Within PBEsol, IrSi2 (C2/m) is found to have a volume of 14.7 Å³/atom.
Mn3CrMo2 (R-3m) was studied in PBEsol+DMFT, where its calculated band gap equals 0.00 eV.
Ti4Zr2VNbAs4 (Amm2) was studied in HSE06, where its net moment equals 0.11 μB/atom.
VCrRbCl6 (P-31c) ((0001) plane strained biaxially by +1.5%, remaining dimensions unchanged) was studied in HSE06, where its calculated band gap equals 2.06 eV.
Within PBEsol, RbSbV2O6 (I-42m) is found to have a net moment of 0.05 μB/atom.
CdK2H4 (I4/mmm) was studied in PBEsol, where its elastic constant C33 equals 41.18 GPa, its elastic constant C44 equals 13.89 GPa, its Poisson's ratio (Hill average) equals 0.236, its longitudinal speed of sound in a polycrystal equals 4.026 km/s, its transverse speed of sound in a polycrystal equals 2.365 km/s and its elastic Debye temperature equals 310.0 K.
Within r2SCAN+rVV10, ZnMg3CsPAs2 (Pmm2) ((010) plane strained biaxially by -1.5%, remaining dimensions unchanged) is found to have a hole mass (harmonic mean over directions) of 0.430 m_e and a median energy of the optical transitions of 4.436 eV.
Within rVV10, VSn2S4Se2 (Cm) (spins alternating (010) planes) is found to have a density of 4.489 g/cm³ and a mean distance to the nearest neighbour of 2.518 Å.
CuSn5Sb4 (I4/mmm) was studied in PBEsol, where its density of states within about 0.2 eV of the Fermi level equals 0.558 states/eV per atom.
Al3Ru4Ti (Cmcm) was studied in PBEsol (remark: doubtful: it relaxed to a cell whose proportions differ from the given one's by over 8%), where its density of states within about 0.4 eV of the Fermi level equals 0.684 states/eV per atom and its energy relative to the I4/mmm order equals 2.785 meV/atom.
Within r2SCAN, Au3La3AsP2H3 (R3) is found to have a volume of 18.1 Å³/atom.
Within r2SCAN+rVV10, MgY3Sn2 (P4/mmm) (on the lattice of MgY3Ga2) is found to have a density of states within about 0.2 eV of the Fermi level of 0.488 states/eV per atom.
Al3Ga4SbAs6 (R3m) was studied in HSE06, where its energy of formation equals -0.47 eV/atom.
Ag2Co3Nb2 (R3m) was studied in r2SCAN, where its net moment equals 0.67 μB/atom.
TaAgO3 (C2/m) was studied in SCAN, where its hole mass (harmonic mean over directions) equals 1.351 m_e.
Within HSE06, monoclinic HfO2 (P21/c) (+3% shear strain between [010] and [001]) is found to have a mean distance to the nearest neighbour of 2.061 Å, a shortest distance from O to its first shell of neighbours of 2.025 Å and a longest distance from O to its first shell of neighbours of 2.273 Å.
Within r2SCAN, Ir3CoGe2 (P-6m2) (at a pressure of 8 GPa) is found to have a change in volume of -2.822 %.
Within PBEsol, Ni3Pt2Co3Fe8 (Amm2) (biaxially strained by -1.6% in the (100) plane) is found to have a longest distance from Co to its first shell of neighbours of 2.629 Å and a strain normal to the (100) plane of 1.529 %.
Within rev-vdW-DF2, InBi3Se6 (R-3m) (R-3m ordered phase, 17% dissimilar pairs) is found to have a mean electron mass of 0.12 m_e.
OsK3S4 (I4/mmm) was studied in TASK, where its net moment equals 0.13 μB/atom.
ZnRu2W (Fm-3m) was studied in HSE06, where its volume equals 13.9 Å³/atom.
Ag5Hf (P4/mmm) was studied in WC (remark: doubtful: it includes the strain energy of another functional's geometry), where its energy of formation equals 0.01 eV/atom.
Ga6InP4Sb3 (Cm) (+1% uniaxial deformation along [010]) was studied in HSE06, where its calculated smallest direct gap equals 0.801 eV and its median energy of the optical transitions equals 4.264 eV.
Within HSE06, Pb5SSe3Te (I4mm) is found to have a calculated band gap of 0.80 eV.
Within r2SCAN, Al (Fm-3m) is found to have a bulk modulus of 93 GPa. When Al (Fm-3m) is measured, the bulk modulus is 70 GPa.
Within PBEsol, MgCdHg2Te4 (P3m1) is found to have a volume of 34.2 Å³/atom.
Within vdW-DF-cx, Cd3Y4Fe2 (P2/m) (spins ferromagnetic) is found to have a net moment of 0.26 μB/atom.
Hg3SnSe2Te2 (P4/mmm) was studied in PBEsol, where its energy of formation equals -0.13 eV/atom.
Within r2SCAN-L, AuBa (Pnma) (+0.75% uniaxial deformation along [010]) is found to have a density of states within about 0.2 eV of the Fermi level of 0.651 states/eV per atom.
Pt2SrO6 (P-31m) was studied in LDA, where its energy of formation equals -1.35 eV/atom.
SnSr2H8 (C2/m) ((001) plane strained biaxially by +2%, remaining dimensions unchanged) was studied in DD-r2SCANH, where its calculated band gap equals 3.97 eV.
Al3NiPt2 (I-42d) was studied in LDA (remark: doubtful: it includes the strain energy of another functional's geometry), where its energy of formation equals -0.62 eV/atom.